DFT results

Formula	System	Theory	Remark	Nuclear quadrupole coupling constant C_Q of ⁷¹Ga [MHz]	Asymmetry parameter of the nuclear quadrupole interaction
InGaZnO₄ (amorphous)	Ga atom (bonded to 3 O and 1 H; to 4 O without the defect; 1.75 Å from the defect) at an O vacancy holding two H (charge +2; as one H on metal and a hydroxyl; the missing O was bonded to 2 Ga and 1 Zn; nearest metals Ga at 1.8 Å, Ga at 1.9 Å, Zn at 2.5 Å, Zn at 3.9 Å and Ga at 3.9 Å)	r2SCAN meta-GGA	such values missed their lab check; a learned potential made the glass	26.8	0.82